Calculations on a (001)-oriented surface of FePt$_{2}$ (No. 139) (22.6 Å film) with r²SCAN yield a specific surface energy of 1.60 J/m^2.